Relaxed structures from a DFT study of these cases:
- a large monolayer island on the (100) surface of Ni (Fm-3m); unreconstructed
- the step along [010] on the (100) surface of Ni (Fm-3m); unreconstructed, one layer high
- the step along [011] on the (100) surface of Ni (Fm-3m); unreconstructed, one layer high

They can include metastable forms, forms that only their symmetry keeps from distorting, and reference structures, such as a clean host or a free molecule. Many lattices were held, and may come from another functional.

A slab (31 Ni atoms, net moment 20 μB), relaxed in PBEsol:
31
Lattice="3.4621 0 0 0 5.4741 0 0 0 28.4" pbc="T T F"
Ni 1.731 2.77 6.111
Ni 0 4.365 6.611
Ni 1.731 0.531 7.075
Ni 0 2.16 7.592
Ni 1.731 3.843 8.185
Ni 0 0.023 8.726
Ni 1.731 1.643 9.264
Ni 0 3.28 9.813
Ni 1.731 4.929 10.367
Ni 0 1.095 10.919
Ni 1.731 2.734 11.456
Ni 0 4.379 12.007
Ni 1.731 0.546 12.56
Ni 0 2.189 13.106
Ni 1.731 3.829 13.647
Ni 0 0 14.2
Ni 1.731 1.645 14.753
Ni 0 3.285 15.294
Ni 1.731 4.928 15.84
Ni 0 1.095 16.393
Ni 1.731 2.74 16.944
Ni 0 4.379 17.481
Ni 1.731 0.545 18.033
Ni 0 2.194 18.587
Ni 1.731 3.831 19.136
Ni 0 5.451 19.674
Ni 1.731 1.631 20.215
Ni 0 3.314 20.808
Ni 1.731 4.943 21.325
Ni 0 1.109 21.789
Ni 1.731 2.704 22.289

A slab (23 Ni atoms, net moment 14.9 μB), relaxed in PBEsol:
23
Lattice="3.4621 0 0 0 5.4741 0 0 0 24" pbc="T T F"
Ni 1.731 3.86 6.109
Ni 0 5.459 6.608
Ni 1.731 1.628 7.072
Ni 0 3.253 7.587
Ni 1.731 4.94 8.184
Ni 0 1.117 8.721
Ni 1.731 2.739 9.256
Ni 0 4.381 9.81
Ni 1.731 0.55 10.359
Ni 0 2.192 10.91
Ni 1.731 3.83 11.445
Ni 0 0 12
Ni 1.731 1.644 12.555
Ni 0 3.282 13.09
Ni 1.731 4.924 13.641
Ni 0 1.093 14.19
Ni 1.731 2.735 14.744
Ni 0 4.357 15.279
Ni 1.731 0.534 15.816
Ni 0 2.221 16.413
Ni 1.731 3.846 16.928
Ni 0 0.015 17.392
Ni 1.731 1.614 17.891

A slab (42 Ni atoms, net moment 26.9 μB), relaxed in PBEsol:
42
Lattice="3.4621 0 0 1.731 7.1373 0 0 0 29.2" pbc="T T F"
Ni 2.597 1.306 6.108
Ni 0.866 2.932 6.492
Ni 2.597 4.599 6.875
Ni 4.328 6.288 7.227
Ni 0.866 0.808 7.628
Ni 2.597 2.529 8.102
Ni 4.328 4.227 8.509
Ni 2.597 5.892 8.903
Ni 2.597 0.423 9.329
Ni 0.866 2.098 9.766
Ni 2.597 3.784 10.185
Ni 4.328 5.464 10.607
Ni 0.866 -0.001 11.021
Ni 2.597 1.677 11.439
Ni 0.866 3.358 11.864
Ni 2.597 5.042 12.289
Ni 4.328 6.72 12.708
Ni 0.866 1.261 13.123
Ni 2.597 2.938 13.547
Ni 4.328 4.619 13.969
Ni 2.597 6.299 14.39
Ni 2.597 0.838 14.81
Ni 0.866 2.518 15.231
Ni 2.597 4.199 15.653
Ni 4.328 5.876 16.077
Ni 0.866 0.417 16.492
Ni 2.597 2.095 16.911
Ni 4.328 3.779 17.336
Ni 2.597 5.461 17.761
Ni 2.597 0.001 18.179
Ni 0.866 1.674 18.593
Ni 2.597 3.353 19.015
Ni 4.328 5.039 19.434
Ni 2.597 6.714 19.871
Ni 2.597 1.245 20.297
Ni 0.866 2.91 20.691
Ni 2.597 4.608 21.098
Ni 4.328 6.329 21.572
Ni 0.866 0.849 21.973
Ni 2.597 2.538 22.325
Ni 4.328 4.205 22.708
Ni 2.597 5.831 23.092

A slab (30 Ni atoms, net moment 19.6 μB), relaxed in PBEsol:
30
Lattice="3.4621 0 0 1.731 7.1373 0 0 0 24.2" pbc="T T F"
Ni 4.328 4.251 6.133
Ni 2.597 5.876 6.527
Ni 2.597 0.403 6.909
Ni 0.866 2.093 7.255
Ni 2.597 3.745 7.647
Ni 4.328 5.467 8.133
Ni 0.866 0.033 8.54
Ni 2.597 1.694 8.934
Ni 0.866 3.356 9.353
Ni 2.597 5.034 9.787
Ni 4.328 6.722 10.215
Ni 0.866 1.268 10.635
Ni 2.597 2.937 11.05
Ni 4.328 4.613 11.46
Ni 2.597 6.295 11.885
Ni 2.597 0.842 12.315
Ni 0.866 2.524 12.74
Ni 2.597 4.2 13.15
Ni 4.328 5.869 13.565
Ni 0.866 0.415 13.985
Ni 2.597 2.103 14.413
Ni 4.328 3.782 14.847
Ni 2.597 5.443 15.266
Ni 4.328 7.105 15.66
Ni 0.866 1.67 16.067
Ni 2.597 3.392 16.553
Ni 4.328 5.045 16.945
Ni 2.597 6.734 17.291
Ni 2.597 1.261 17.673
Ni 0.866 2.886 18.067

A slab (52 Ni atoms, net moment 33.6 μB), relaxed in PBEsol:
52
Lattice="3.4621 0 0 0 8.8267 0 0 0 29.3" pbc="T T F"
Ni 2.597 0.892 6.106
Ni 0.866 2.543 6.417
Ni 2.597 4.223 6.73
Ni 0.866 5.924 7.044
Ni 2.597 7.625 7.33
Ni 0.866 0.471 7.648
Ni 2.597 2.208 8.043
Ni 0.866 3.922 8.375
Ni 2.597 5.615 8.686
Ni 0.866 7.304 9.018
Ni 2.597 0.163 9.369
Ni 0.866 1.861 9.725
Ni 2.597 3.567 10.069
Ni 0.866 5.27 10.403
Ni 2.597 6.962 10.737
Ni 0.866 8.648 11.078
Ni 2.597 1.52 11.414
Ni 0.866 3.226 11.759
Ni 2.597 4.929 12.104
Ni 0.866 6.62 12.442
Ni 2.597 8.316 12.782
Ni 0.866 1.188 13.118
Ni 2.597 2.886 13.453
Ni 0.866 4.582 13.8
Ni 2.597 6.28 14.144
Ni 0.866 7.977 14.48
Ni 2.597 0.85 14.82
Ni 0.866 2.547 15.156
Ni 2.597 4.244 15.5
Ni 0.866 5.941 15.847
Ni 2.597 7.639 16.182
Ni 0.866 0.511 16.518
Ni 2.597 2.207 16.858
Ni 0.866 3.897 17.196
Ni 2.597 5.601 17.541
Ni 0.866 7.307 17.886
Ni 2.597 0.179 18.222
Ni 0.866 1.865 18.563
Ni 2.597 3.556 18.897
Ni 0.866 5.259 19.231
Ni 2.597 6.965 19.575
Ni 0.866 8.664 19.931
Ni 2.597 1.522 20.282
Ni 0.866 3.212 20.614
Ni 2.597 4.904 20.925
Ni 0.866 6.619 21.257
Ni 2.597 8.356 21.652
Ni 0.866 1.202 21.97
Ni 2.597 2.903 22.256
Ni 0.866 4.603 22.57
Ni 2.597 6.284 22.883
Ni 0.866 7.934 23.194

A slab (38 Ni atoms, net moment 24.9 μB), relaxed in PBEsol:
38
Lattice="3.4621 0 0 0 8.8267 0 0 0 24.6" pbc="T T F"
Ni 0.866 3.968 6.136
Ni 2.597 5.608 6.453
Ni 0.866 7.29 6.763
Ni 2.597 0.162 7.076
Ni 0.866 1.863 7.36
Ni 2.597 3.529 7.68
Ni 0.866 5.271 8.076
Ni 2.597 6.986 8.41
Ni 0.866 8.673 8.719
Ni 2.597 1.535 9.049
Ni 0.866 3.224 9.403
Ni 2.597 4.922 9.755
Ni 0.866 6.622 10.102
Ni 2.597 8.326 10.438
Ni 0.866 1.193 10.767
Ni 2.597 2.887 11.107
Ni 0.866 4.579 11.447
Ni 2.597 6.279 11.793
Ni 0.866 7.979 12.132
Ni 2.597 0.848 12.468
Ni 0.866 2.547 12.807
Ni 2.597 4.247 13.153
Ni 0.866 5.94 13.493
Ni 2.597 7.634 13.833
Ni 0.866 0.501 14.162
Ni 2.597 2.204 14.498
Ni 0.866 3.905 14.845
Ni 2.597 5.603 15.197
Ni 0.866 7.291 15.551
Ni 2.597 0.153 15.881
Ni 0.866 1.841 16.19
Ni 2.597 3.555 16.524
Ni 0.866 5.297 16.92
Ni 2.597 6.963 17.24
Ni 0.866 8.665 17.524
Ni 2.597 1.536 17.837
Ni 0.866 3.219 18.147
Ni 2.597 4.858 18.464

A slab (73 Ni atoms, net moment 46.7 μB), relaxed in PBEsol:
73
Lattice="3.4621 0 0 0 12.2404 0 0 0 29.6" pbc="T T F"
Ni 0 11.812 6.099
Ni 1.731 1.233 6.326
Ni 0 2.93 6.55
Ni 1.731 4.65 6.781
Ni 0 6.366 7.013
Ni 1.731 8.078 7.246
Ni 0 9.781 7.431
Ni 1.731 11.464 7.659
Ni 0 0.984 7.967
Ni 1.731 2.713 8.206
Ni 0 4.421 8.429
Ni 1.731 6.136 8.668
Ni 0 7.85 8.904
Ni 1.731 9.553 9.146
Ni 0 11.254 9.395
Ni 1.731 0.727 9.66
Ni 0 2.452 9.914
Ni 1.731 4.173 10.16
Ni 0 5.882 10.395
Ni 1.731 7.591 10.636
Ni 0 9.3 10.877
Ni 1.731 11.01 11.123
Ni 0 0.48 11.366
Ni 1.731 2.201 11.619
Ni 0 3.921 11.87
Ni 1.731 5.638 12.113
Ni 0 7.347 12.354
Ni 1.731 9.059 12.595
Ni 0 10.771 12.838
Ni 1.731 0.243 13.087
Ni 0 1.955 13.328
Ni 1.731 3.671 13.576
Ni 0 5.387 13.823
Ni 1.731 7.103 14.071
Ni 0 8.816 14.311
Ni 1.731 10.528 14.554
Ni 0 0 14.8
Ni 1.731 1.712 15.046
Ni 0 3.424 15.289
Ni 1.731 5.138 15.529
Ni 0 6.853 15.777
Ni 1.731 8.57 16.024
Ni 0 10.285 16.272
Ni 1.731 11.997 16.513
Ni 0 1.469 16.762
Ni 1.731 3.181 17.005
Ni 0 4.894 17.246
Ni 1.731 6.603 17.487
Ni 0 8.319 17.73
Ni 1.731 10.039 17.981
Ni 0 11.761 18.234
Ni 1.731 1.23 18.477
Ni 0 2.94 18.723
Ni 1.731 4.649 18.964
Ni 0 6.358 19.205
Ni 1.731 8.067 19.44
Ni 0 9.788 19.686
Ni 1.731 11.513 19.94
Ni 0 0.987 20.205
Ni 1.731 2.688 20.454
Ni 0 4.39 20.696
Ni 1.731 6.105 20.932
Ni 0 7.82 21.171
Ni 1.731 9.528 21.394
Ni 0 11.257 21.633
Ni 1.731 0.776 21.941
Ni 0 2.459 22.169
Ni 1.731 4.163 22.354
Ni 0 5.874 22.587
Ni 1.731 7.59 22.819
Ni 0 9.31 23.05
Ni 1.731 11.007 23.274
Ni 0 0.429 23.501

A slab (53 Ni atoms, net moment 34.5 μB), relaxed in PBEsol:
53
Lattice="3.4621 0 0 0 12.2404 0 0 0 24.7" pbc="T T F"
Ni 0 4.459 6.103
Ni 1.731 6.118 6.329
Ni 0 7.813 6.546
Ni 1.731 9.538 6.769
Ni 0 11.251 7.004
Ni 1.731 0.716 7.239
Ni 0 2.428 7.431
Ni 1.731 4.117 7.665
Ni 0 5.876 7.966
Ni 1.731 7.608 8.202
Ni 0 9.309 8.426
Ni 1.731 11.019 8.664
Ni 0 0.493 8.897
Ni 1.731 2.202 9.136
Ni 0 3.908 9.395
Ni 1.731 5.628 9.664
Ni 0 7.35 9.914
Ni 1.731 9.067 10.16
Ni 0 10.775 10.395
Ni 1.731 0.245 10.63
Ni 0 1.954 10.867
Ni 1.731 3.663 11.114
Ni 0 5.381 11.366
Ni 1.731 7.103 11.625
Ni 0 8.82 11.872
Ni 1.731 10.532 12.11
Ni 0 0 12.35
Ni 1.731 1.709 12.59
Ni 0 3.421 12.828
Ni 1.731 5.138 13.075
Ni 0 6.86 13.334
Ni 1.731 8.577 13.586
Ni 0 10.286 13.833
Ni 1.731 11.995 14.07
Ni 0 1.466 14.305
Ni 1.731 3.174 14.54
Ni 0 4.891 14.786
Ni 1.731 6.613 15.036
Ni 0 8.333 15.305
Ni 1.731 10.039 15.564
Ni 0 11.748 15.803
Ni 1.731 1.221 16.036
Ni 0 2.932 16.274
Ni 1.731 4.633 16.498
Ni 0 6.364 16.734
Ni 1.731 8.123 17.035
Ni 0 9.812 17.269
Ni 1.731 11.524 17.461
Ni 0 0.989 17.696
Ni 1.731 2.702 17.931
Ni 0 4.427 18.154
Ni 1.731 6.122 18.371
Ni 0 7.782 18.597

A slab (16 Ni atoms, net moment 10.2 μB), relaxed in PBEsol:
16
Lattice="2.4481 0 0 1.224 4.0597 0 0 0 27.7" pbc="T T F"
Ni 1.224 3.677 6.129
Ni 2.448 1.834 7.014
Ni 1.224 0.023 8.116
Ni 1.224 2.226 9.135
Ni 2.448 0.38 10.194
Ni 2.448 2.589 11.227
Ni 1.224 0.741 12.285
Ni 1.224 2.953 13.323
Ni 2.448 1.106 14.377
Ni 2.448 3.319 15.415
Ni 1.224 1.471 16.473
Ni 1.224 3.68 17.506
Ni 2.448 1.834 18.565
Ni 2.448 4.037 19.584
Ni 1.224 2.225 20.686
Ni 2.448 0.383 21.571

A slab (11 Ni atoms, net moment 7.1 μB), relaxed in PBEsol:
11
Lattice="2.4481 0 0 1.224 4.0597 0 0 0 22.4" pbc="T T F"
Ni 1.224 1.073 6.096
Ni 1.224 3.29 6.983
Ni 2.448 1.473 8.083
Ni 2.448 3.681 9.107
Ni 1.224 1.842 10.156
Ni 0 0 11.2
Ni 2.448 2.217 12.244
Ni 1.224 0.378 13.293
Ni 1.224 2.587 14.317
Ni 2.448 0.77 15.417
Ni 2.448 2.987 16.304

A slab (26 Ni atoms, net moment 16.6 μB), relaxed in PBEsol:
26
Lattice="2.4481 0 0 1.224 6.3603 0 0 0 28.7" pbc="T T F"
Ni 1.224 2.367 6.128
Ni 1.224 4.696 6.731
Ni 2.448 0.684 7.289
Ni 2.448 3.071 8.03
Ni 2.448 5.44 8.665
Ni 1.224 1.41 9.327
Ni 1.224 3.775 10.016
Ni 1.224 6.125 10.675
Ni 2.448 2.117 11.335
Ni 2.448 4.475 12.016
Ni 1.224 0.473 12.679
Ni 1.224 2.825 13.347
Ni 1.224 5.185 14.014
Ni 2.448 1.176 14.686
Ni 2.448 3.536 15.353
Ni 2.448 5.888 16.021
Ni 1.224 1.885 16.684
Ni 1.224 4.243 17.365
Ni 2.448 0.236 18.025
Ni 2.448 2.585 18.684
Ni 2.448 4.951 19.373
Ni 1.224 0.92 20.035
Ni 1.224 3.289 20.67
Ni 1.224 5.676 21.411
Ni 2.448 1.665 21.969
Ni 2.448 3.993 22.572

A slab (19 Ni atoms, net moment 12.3 μB), relaxed in PBEsol:
19
Lattice="2.4481 0 0 1.224 6.3603 0 0 0 24" pbc="T T F"
Ni 2.448 4.264 6.129
Ni 1.224 0.233 6.728
Ni 1.224 2.576 7.284
Ni 1.224 4.97 8.029
Ni 2.448 0.974 8.661
Ni 2.448 3.301 9.319
Ni 2.448 5.668 10.009
Ni 1.224 1.657 10.675
Ni 1.224 4.003 11.323
Ni 0 0 12
Ni 2.448 2.357 12.677
Ni 2.448 4.703 13.325
Ni 1.224 0.693 13.991
Ni 1.224 3.06 14.681
Ni 1.224 5.386 15.339
Ni 2.448 1.391 15.971
Ni 2.448 3.785 16.716
Ni 2.448 6.128 17.272
Ni 1.224 2.097 17.871

A slab (36 Ni atoms, net moment 23.3 μB), relaxed in PBEsol:
36
Lattice="2.4481 0 0 1.224 8.7414 0 0 0 29" pbc="T T F"
Ni 1.224 1.75 6.129
Ni 1.224 4.116 6.568
Ni 1.224 6.497 7.017
Ni 2.448 0.146 7.402
Ni 2.448 2.583 7.976
Ni 2.448 4.99 8.438
Ni 2.448 7.386 8.894
Ni 1.224 1.018 9.383
Ni 1.224 3.438 9.902
Ni 1.224 5.837 10.382
Ni 1.224 8.225 10.852
Ni 2.448 1.879 11.328
Ni 2.448 4.29 11.841
Ni 2.448 6.688 12.322
Ni 1.224 0.343 12.796
Ni 1.224 2.737 13.274
Ni 1.224 5.143 13.782
Ni 1.224 7.543 14.262
Ni 2.448 1.198 14.738
Ni 2.448 3.598 15.218
Ni 2.448 6.004 15.726
Ni 2.448 8.399 16.204
Ni 1.224 2.053 16.678
Ni 1.224 4.451 17.159
Ni 1.224 6.863 17.672
Ni 2.448 0.516 18.148
Ni 2.448 2.905 18.618
Ni 2.448 5.304 19.098
Ni 2.448 7.723 19.617
Ni 1.224 1.355 20.106
Ni 1.224 3.751 20.562
Ni 1.224 6.158 21.024
Ni 1.224 8.595 21.598
Ni 2.448 2.244 21.983
Ni 2.448 4.625 22.432
Ni 2.448 6.992 22.871

A slab (26 Ni atoms, net moment 17.1 μB), relaxed in PBEsol:
26
Lattice="2.4481 0 0 1.224 8.7414 0 0 0 24.1" pbc="T T F"
Ni 2.448 4.996 6.099
Ni 2.448 7.366 6.538
Ni 1.224 1.011 6.995
Ni 1.224 3.4 7.383
Ni 1.224 5.835 7.945
Ni 1.224 8.244 8.412
Ni 2.448 1.899 8.869
Ni 2.448 4.274 9.365
Ni 2.448 6.688 9.873
Ni 1.224 0.35 10.353
Ni 1.224 2.741 10.832
Ni 1.224 5.137 11.318
Ni 1.224 7.541 11.81
Ni 2.448 1.201 12.29
Ni 2.448 3.604 12.782
Ni 2.448 6.001 13.268
Ni 2.448 8.392 13.747
Ni 1.224 2.053 14.227
Ni 1.224 4.468 14.735
Ni 1.224 6.842 15.231
Ni 2.448 0.497 15.688
Ni 2.448 2.907 16.155
Ni 2.448 5.341 16.717
Ni 2.448 7.731 17.105
Ni 1.224 1.376 17.562
Ni 1.224 3.745 18.001

A slab (57 Ni atoms, net moment 36.7 μB), relaxed in PBEsol:
57
Lattice="2.4481 0 0 1.224 13.5752 0 0 0 29.5" pbc="T T F"
Ni 2.448 13.505 6.12
Ni 1.224 2.323 6.383
Ni 1.224 4.74 6.681
Ni 1.224 7.169 6.988
Ni 1.224 9.587 7.287
Ni 1.224 11.992 7.502
Ni 2.448 0.895 7.898
Ni 2.448 3.325 8.191
Ni 2.448 5.745 8.491
Ni 2.448 8.17 8.8
Ni 2.448 10.602 9.095
Ni 2.448 13.008 9.416
Ni 1.224 1.88 9.76
Ni 1.224 4.312 10.07
Ni 1.224 6.736 10.377
Ni 1.224 9.163 10.683
Ni 1.224 11.581 10.989
Ni 2.448 0.434 11.298
Ni 2.448 2.87 11.63
Ni 2.448 5.298 11.942
Ni 2.448 7.728 12.25
Ni 2.448 10.155 12.562
Ni 2.448 12.583 12.867
Ni 1.224 1.43 13.182
Ni 1.224 3.859 13.502
Ni 1.224 6.29 13.813
Ni 1.224 8.719 14.126
Ni 1.224 11.152 14.436
Ni 0 0 14.75
Ni 2.448 2.424 15.064
Ni 2.448 4.856 15.374
Ni 2.448 7.286 15.687
Ni 2.448 9.716 15.998
Ni 2.448 12.146 16.318
Ni 1.224 0.993 16.633
Ni 1.224 3.42 16.938
Ni 1.224 5.847 17.25
Ni 1.224 8.277 17.558
Ni 1.224 10.705 17.87
Ni 1.224 13.141 18.202
Ni 2.448 1.994 18.511
Ni 2.448 4.413 18.817
Ni 2.448 6.839 19.123
Ni 2.448 9.263 19.43
Ni 2.448 11.695 19.74
Ni 1.224 0.567 20.084
Ni 1.224 2.974 20.405
Ni 1.224 5.406 20.7
Ni 1.224 7.83 21.009
Ni 1.224 10.25 21.309
Ni 1.224 12.68 21.602
Ni 2.448 1.583 21.998
Ni 2.448 3.988 22.213
Ni 2.448 6.407 22.512
Ni 2.448 8.835 22.819
Ni 2.448 11.253 23.117
Ni 1.224 0.07 23.38

A slab (41 Ni atoms, net moment 26.7 μB), relaxed in PBEsol:
41
Lattice="2.4481 0 0 1.224 13.5752 0 0 0 24.5" pbc="T T F"
Ni 2.448 5.768 6.133
Ni 2.448 8.164 6.398
Ni 2.448 10.58 6.681
Ni 2.448 13.01 6.984
Ni 1.224 1.856 7.288
Ni 1.224 4.263 7.517
Ni 1.224 6.739 7.91
Ni 1.224 9.173 8.201
Ni 1.224 11.589 8.49
Ni 2.448 0.439 8.796
Ni 2.448 2.868 9.097
Ni 2.448 5.281 9.428
Ni 2.448 7.732 9.769
Ni 2.448 10.16 10.08
Ni 2.448 12.582 10.373
Ni 1.224 1.429 10.682
Ni 1.224 3.85 10.985
Ni 1.224 6.286 11.309
Ni 1.224 8.723 11.64
Ni 1.224 11.152 11.949
Ni 0 0 12.25
Ni 2.448 2.423 12.551
Ni 2.448 4.852 12.86
Ni 2.448 7.289 13.191
Ni 2.448 9.725 13.515
Ni 2.448 12.147 13.818
Ni 1.224 0.993 14.127
Ni 1.224 3.415 14.42
Ni 1.224 5.843 14.731
Ni 1.224 8.294 15.072
Ni 1.224 10.707 15.403
Ni 1.224 13.136 15.704
Ni 2.448 1.986 16.01
Ni 2.448 4.402 16.299
Ni 2.448 6.836 16.59
Ni 2.448 9.312 16.983
Ni 2.448 11.719 17.212
Ni 1.224 0.566 17.516
Ni 1.224 2.995 17.819
Ni 1.224 5.411 18.102
Ni 1.224 7.807 18.367
